Calculated properties

We ran r2SCAN on HSE06 geometries on a Nb–F defect pair (Nb_Zr–F_O) in monoclinic ZrO₂ (P2₁/c) (charge +1, spin 1/2, on the O site with 3 Zr at a mean 2.09 Å, about C1 symmetry, nucleus: Zr with 7 O at 2.05 to 2.29 Å, 3.37 Å from the atom with the most spin) (remark: hardly checked against measurements for such a metal; the isotropic part lacks core polarization; in a test radical the isotropic part was over 25% off the all-electron value) and found that its b(⁹¹Zr) (axial hf coupling, A∥ = a + 2b) is -0.56 MHz.